Ta2O5 in C2/m, at 12 GPa | r²SCAN | median energy of the optical transitions 7.624 eV
hexagonal strontium monoxide in No. 194, +2% biaxial (11-20) strain at constant perpendicular cell length | HSE06+BSE | median energy of the optical transitions 7.537 eV